First-principles data

* amorphous In-Ga-Zn oxide (In:Ga:Zn = 2:1:1), O atom (neighbours Ga at 1.87 Å (which has 4 O), Ga at 1.92 Å (4 O), In at 2.15 Å (6 O)), defect-free, quenched sample 7: LAK ΔSCF on r2SCAN geometries (remark: not checked against measurements; a learned potential made the glass) core-electron binding energy shift ΔCEBE of O 1s from the O mean in the defect-free film 0.40 eV
* Si(CH3)3(OC(CH3)(CHC(CH3)(O))) on a (111)-oriented iridium surface: optB88-vdW//rev-vdW-DF2 (remark: the same calculation in rev-vdW-DF2 missed its lab check on binding energies) G_ads (harmonic), 10 Pa, 200 °C -0.59 eV, G_ads (harmonic), 10 Pa, 300 °C -0.25 eV, G_ads (harmonic), 10 Pa, 400 °C 0.10 eV
* the gas-phase dissociative electron attachment e⁻ + IrO2Cl2 → IrOCl2⁻ + O: ωB97M-V//ωB97X-D3(BJ) (remark: not checked against measurements; unsure, as CCSD(T) disagrees) thermodynamic threshold energy at 0 K 0.00 eV
* polar o-phase (Pca21) HfO2 (100) film with 6 layers of metal ions and vacuum on both sides, polar c axis, coverage of 2 NH3 per 25 Å² on each face: r2SCAN+rVV10 (remark: not checked against measurements; it may have no barrier to the lower form; only metastable) effective coordination number (ECN) in cation layer 1 from the surface, top and bottom averaged 6.5, effective coordination number (ECN) in cation layer 2 from the surface, top and bottom averaged 6.7, effective coordination number (ECN) in cation layer 3 from the surface, top and bottom averaged 6.8
* wurtzite Zn0.67Mg0.33O with 6.25% uncompensated vacancies on the oxygen sublattice, σ = 0, single SQS configuration, Zn32Mg16O45: GGA-PBEsol (remark: not checked against measurements) electromechanical coupling factor kt² 10.3 %
* Al(CH3CH(CH2)CH3)2(Me-amd) adsorbed on Al/Ir-terminated IrAl(110), Me-amd: N,N'-dimethylacetamidinate: detailed balance with unit sticking on r2SCAN+rVV10//rev-vdW-DF2 (remark: the same calculation in rev-vdW-DF2 missed its lab check on binding energies) common logarithm of the desorption rate coefficient k_des in s⁻¹ at 200 °C -6.4, common logarithm of the desorption rate coefficient k_des in s⁻¹ at 300 °C -1.5, common logarithm of the desorption rate coefficient k_des in s⁻¹ at 400 °C 1.9
* reaction Ti(CH3CH(CH3)O)4(g) + 2 SiH2I2(g) → TiSi2(s) + 4 CH3C(CH3)O(g) + 2 H2(g) + 4 HI(g): optB88-vdW//rev-vdW-DF2 (remark: this method missed its lab check, putting depositions too far uphill) ΔE_elec of reaction 8.49 eV, Gibbs free energy change at 200 °C for gaseous reactants and products each at 1 bar 2.80 eV, Gibbs free energy change at 300 °C for gaseous reactants and products each at 1 bar 1.80 eV, Gibbs free energy change at 400 °C for gaseous reactants and products each at 1 bar 0.79 eV
* adsorbate-free (010) face of NiSi (Miller indices referred to the Pnma cell with b shortest), reaction MoCl5 → MoCl4* + Cl* at a full inhibitor layer of (dimethylamino)trimethylsilane (bound by SiMe3(NMe2) → SiC5H14N* + ½ H2; 0.9 per nm²), in-plane cell area 1.13 nm², pressure of the gas 10 Pa: transition-state theory on optB88-vdW//r2SCAN+rVV10 (remark: not checked against measurements; an unconfirmed saddle; the slab has a lower form; with estimated vibrations) base-10 logarithm of the reactive sticking coefficient, 400 °C 0.0
* gaseous SnMe(OH)3⁻, doublet, anion of: trihydroxo(methyl)tin: ωB97X-D3(BJ) charge on the Sn atom from Hirshfeld population analysis (HPA) 0.34 e, total Hirshfeld charge of the methyl group -0.23 e, lowest net charge (Hirshfeld) on an individual hydroxido ligand -0.39 e, highest net Hirshfeld charge of any hydroxido ligand -0.35 e, net Hirshfeld spin population at the Sn site 0.57, Hirshfeld spin population on the methyl ligand 0.10
* Si3N4 (amorphous, surface F: 4.3 nm⁻², surface NH: 4.3 nm⁻²), etch step (*N)2SiF2 + CF4(g) → (*N)SiF3 + *N(CF3) (CF4 breaking the Si-N back bond; once the site has reacted with 1 HF), Si site with initial bond lengths Si-F 1.58, 1.58 Å and Si-N 1.72, 1.74 Å, breaking the 1.72 Å bond, 1.16 nm² cell: transition-state theory on RPBE//r2SCAN+rVV10 (remark: r2SCAN+rVV10 missed its lab check on barriers; its edge-sharing tetrahedra may be unusually reactive; one patch of a glass that a learned potential made; one site of one small amorphous model; the surface is metastable, as it has a lower form) base-10 logarithm of the reaction rate in s⁻¹ per unoccupied site, starting from the gaseous reactant at 1 Torr and 25 °C -64.4, base-10 logarithm of the reaction rate in s⁻¹ per unoccupied site, starting from the gaseous reactant at 1 Torr and 250 °C -35.9, base-10 logarithm of the reaction rate in s⁻¹ per unoccupied site, starting from the gaseous reactant at 1 Torr and 600 °C -20.6
* cyclo-[CH(SiI)CHCHCHCH] on Si-terminated CoSi2(111): RPBE//rev-vdW-DF2 (remark: the same calculation in rev-vdW-DF2 missed its lab check) reaction energy of formation from gaseous HI, SiH4, CH4 and H2 6.03 eV
* Si3Ge:Sb (P-4m2, 12.5% of Ge sites, [Sb] = 1.5×10²¹ cm⁻³), periodically doped ordered alloy, neutral impurities, r2SCAN cell parameters from before doping, excluding SOC: LAK on r2SCAN geometries (remark: not checked against measurements) ΔE_V on doping (host-core aligned) -0.082 eV, band-unfolding weight of the VBM state 99 %, percentage contribution of antimony to the valence band maximum (VBM) 5.6 %, doping-induced conduction band edge shift (aligned at the host cores) -0.215 eV, CBM spectral weight 92 %, Sb character of the CBM 10 %
* SiOCH-like methylated a-SiO2 (2.8 Si-CH3/nm², 1.4 OH/nm²) after MoF6 has reacted with surface O-H to give surface O-MoF5 and release HF, H2 adsorbed, in-plane cell area 1.45 nm²: transition-state theory on ωB97M-V//r2SCAN+rVV10 (remark: not checked against measurements; one patch of a glass that a learned potential made; the slab may have a lower form) E_a(molecular desorption, 250 °C) in the Arrhenius rate law 0.01 eV, log10 of the molecular desorption rate constant in s⁻¹ at 150 °C 12.2, log10 of the molecular desorption rate constant in s⁻¹ at 250 °C 12.2, log10 of the molecular desorption rate constant in s⁻¹ at 350 °C 12.2, log10 of the molecular desorption rate constant in s⁻¹ at 450 °C 12.2
* the reaction Ru(Me-amd)* + O* → Ru(CH3NC(CH3)NCH2)* + OH* on Ru(10-11), Me-amd: N,N'-dimethylacetamidinate: harmonic transition-state theory on r2SCAN+rVV10//rev-vdW-DF2 (remark: the same calculation in rev-vdW-DF2 missed its lab check on barriers) log10 of the forward reaction rate per site in s⁻¹ at unit coverages and 200 °C -2.8, log10 of the forward reaction rate per site in s⁻¹ at unit coverages and 300 °C -0.2, log10 of the forward reaction rate per site in s⁻¹ at unit coverages and 400 °C 1.7, base-10 logarithm of the per-site reverse rate constant in s⁻¹ at 300 °C and unit coverages 1.1
* bare (100) face of TiN, tricarbonyl(trimethylenemethane)ruthenium adsorbed on a full inhibitor layer of benzenethiol (bound by PhSH → C6H5S* + ½ H2; 2.8 per nm²), less one molecule per cell,, in-plane cell area 1.78 nm²: r2SCAN+rVV10 (remark: not checked against measurements; its electronic state is in doubt) adsorption energy for molecular (undissociated) adsorption, negative if favorable -1.04 eV
* unsupported 8-cation-layer ZrO2 (011) slab cleaved from the monoclinic P21/c phase, double-sided H2O adsorption, 1 per side per 38 Å² cell: r2SCAN+rVV10 (remark: the same calculation in HSE06 missed its lab check; sensitive to the arrangement of H; the k-mesh can miss a band edge) ionization energy (IE) from the bulk VBM to the mean vacuum level of the two faces 6.16 eV